Calculated properties

intermetallic LiAg5Cd4(10-2) surface (space group P-1) by r²SCAN -> vacuum work function 4.28 eV
Li2CdSiO4 (space group Pnma) by HSE06 -> calculated smallest direct band-gap energy Eg,dir 4.76 eV
hafnium niobium nitride Hf4NbN5 (space group I4/m), (310) slab by r²SCAN -> vacuum work function 2.23 eV
gallium(III) nitride, Pt-for-Ga substitution by the study of a defect (r2SCAN, against HSE06's band edges) -> defect formation energy at mid-gap under the most favorable growth conditions 6.77 eV
barium zinc arsenide Ba2ZnAs2 (space group Ibam) by PBEsol -> density 5.51 g/cc, formation energy ΔEcp relative to the most competing phases -55 meV/atom
zirconium silicide Zr3Si (space group P4_2/n), (001) slab by r2SCAN+rVV10 -> surface energy 2.06 J m⁻²
intermetallic Li2IrIn (space group F-43m) by r²SCAN -> K0 91 GPa
Y3Zn8 (space group Immm) by r²SCAN -> magnetic moment per atom 0.00 μB/atom
strontium iron oxide Sr3Fe2O5 (space group Immm) by HSE06 -> calculated smallest direct band-gap energy Eg,dir 2.34 eV, density 5.21 g/cc, formation energy ΔEcp relative to the most competing phases 0 meV/atom
Y2CuIn8 (space group P4/mmm) by r²SCAN -> density 7.41 g/cc, formation energy ΔEcp relative to the most competing phases 19 meV/atom, cohesive energy 3.23 eV atom⁻¹, density of states at the Fermi level 0.34 per eV per atom
intermetallic Sr3Ag2Sn3 (space group Cmcm) by r2SCAN+rVV10 -> K0 46 GPa
barium vanadium oxide Ba3V4O13 (space group C2/c) by r²SCAN -> magnetic moment per atom 0.00 μB/atom
LiPdIn4 (space group I4/mcm), (110) surface by r2SCAN+rVV10 -> surface energy 0.77 J m⁻²
barium strontium tin oxide Ba3SrSn4O12 (space group Pmmm), neutral O monovacancy, O-rich by r²SCAN -> ΔEf 4.38 eV
copper germanium selenide(110) surface (space group Cc) by r²SCAN -> surface energy 0.38 J m⁻²
magnesium zinc sulfide Mg3ZnS4 (space group Pmn2_1) by r2SCAN+rVV10 -> G-modulus 23 GPa, modulus of elasticity 61 GPa
Ta2Co (space group I4/mcm), (211) surface by BEEF-vdW, on RPBE's structures -> adsorption energy ΔE_H calculated with the BEEF-vdW functional -0.90 eV
tetraphosphorus hexaoxide(310) surface (space group I-43m) by r2SCAN+rVV10 -> surface energy 0.01 J m⁻²
barium platinum antimonide BaPt2Sb2 (space group C2/m) by r²SCAN -> density 10.51 g/cc, formation energy ΔEcp relative to the most competing phases -35 meV/atom, cohesive energy 4.60 eV atom⁻¹, density of states at the Fermi level 0.50 per eV per atom
potassium silver hafnium telluride KAgHfTe3 (space group P2_1/m), (100) slab by r2SCAN+rVV10 -> surface energy 0.43 J m⁻²
NiTiTeO6 (space group P4_2nm), neutral O monovacancy by r2SCAN+U -> vacancy-induced change in total magnetic moment 0.00 Bohr magnetons
intermetallic Li4Ag4In(11-20) surface (space group P-3m1) by r²SCAN -> surface energy 0.76 J m⁻²
platinum bismuth antimonide Pt2Bi3Sb (space group P2_1) by r2SCAN+rVV10 -> heat of formation -0.33 eV atom⁻¹
barium metatantalate (space group Fm-3m) by HSE06 -> calculated electronic band gap 3.45 eV [experiment: BaTa2O6 (orthorhombic): band gap = 4.1 eV]
intermetallic GdNi2Sn(001) surface (space group Pmma), sites: 1 by RPA, on RPBE's structures -> E_ads(H) from the RPA 0.00 eV, E_ads(N) from the RPA -0.09 eV, adsorption energy difference (H minus N) in the random phase approximation 0.10 eV
intermetallic CaPt2Zn2 (space group I4/mmm) by r2SCAN+rVV10 -> G-modulus 39 GPa, modulus of elasticity 105 GPa
CoGaGe2 (space group Cmcm), neutral Ga vacancy by r²SCAN -> vacancy-induced change in total magnetic moment 0.00 Bohr magnetons
Nd2Ni5Rh5 (space group Pmmm) by r²SCAN -> K0 175 GPa
Mn16Si15O44(PO4) (space group P1) by r2SCAN+U (remark: the magnetic order is undecided) -> magnetic moment per atom 0.00 μB/atom
BiAsS3 (space group Pnma) by r2SCAN+rVV10 -> heat of formation -0.27 eV atom⁻¹
lead terbium telluride PbTb2Te4 (space group Pnma) by HSE06 (remark: 4f levels left out) -> calculated smallest direct band-gap energy Eg,dir 1.67 eV, calculated energy gap including spin-orbit interaction 1.20 eV [experiment: PbTb2Te4 (phase not stated): band gap = 0.49 eV]
titanium germanide Ti2Ge (space group I4/mcm), (111) slab by r²SCAN -> vacuum work function 3.98 eV